formula, space group, system, functional, remark, result
MoSn2O5, "P21/c, monoclinic", -, AMSET (on r2SCAN's bands), -, μe in the photodiode 3.2 cm² V⁻¹ s⁻¹; hole drift mobility in the photodiode 3.3 cm² V⁻¹ s⁻¹
NbRbCl6, "C2/c, monoclinic", -, AMSET (on r2SCAN's bands), -, μe in the photodiode 0.8 cm² V⁻¹ s⁻¹; hole drift mobility in the photodiode 0.4 cm² V⁻¹ s⁻¹
BiLa3S6, "R-3, rhombohedral", -, AMSET (on r2SCAN's bands), -, μe in the photodiode 8.0 cm² V⁻¹ s⁻¹; hole drift mobility in the photodiode 6.5 cm² V⁻¹ s⁻¹
WZr3N6, "Iba2, orthorhombic", "wavelength: 430, thickness: 500, diameter: 20, bias: 1.2, gap: HSE06, bands: semilocal", AMSET (on r2SCAN's bands), -, μe in the photodiode 21.6 cm² V⁻¹ s⁻¹; hole drift mobility in the photodiode 19.1 cm² V⁻¹ s⁻¹
SrCa5O6, C2/m, -, AMSET (on r2SCAN's bands), -, μe in the photodiode 54.1 cm² V⁻¹ s⁻¹; hole drift mobility in the photodiode 10.0 cm² V⁻¹ s⁻¹
Mg4CsSb2P, "P4/mmm, tetragonal", "wavelength: 355, thickness: 2000, diameter: 80, bias: 5, gap: HSE06, bands: semilocal, electron mobility: 200", a device simulation on DFT inputs, with an input set by hand, μe in the photodiode 200.0 cm² V⁻¹ s⁻¹
GeSiSe3, "C2/m, monoclinic", "wavelength: 940, thickness: 600, diameter: 5, bias: 1.2, gap: HSE06, bands: hse06, shift: -0.94", AMSET (on HSE06's bands), with an input set by hand, μe in the photodiode 107.2 cm² V⁻¹ s⁻¹; hole drift mobility in the photodiode 20.9 cm² V⁻¹ s⁻¹
MgSb2Te4, "R-3m, rhombohedral", -, AMSET (on HSE06's bands), -, μe in the photodiode 288.4 cm² V⁻¹ s⁻¹; hole drift mobility in the photodiode 109.1 cm² V⁻¹ s⁻¹